the reaction Ru(C6H6)(chd)* → Ru(C6H6)* + chd* on Ru(0001) precovered with 10.1 H per nm² (1.59 nm² cell, chd: 1,3-cyclohexadiene) was studied in harmonic transition-state theory on RPBE//rev-vdW-DF2 (remark: the search may have missed a lower arrangement of the layer; only an estimate, as no saddle converged; may be too fast, as any rise to the separated fragments isn't counted; the reactant is unbound in this method, so this means little), where its log10 of the forward rate constant in s⁻¹ (200 °C) equals -43.4, its log10 of the forward rate constant in s⁻¹ (300 °C) equals -33.3 and its log10 of the forward rate constant in s⁻¹ (400 °C) equals -26.3.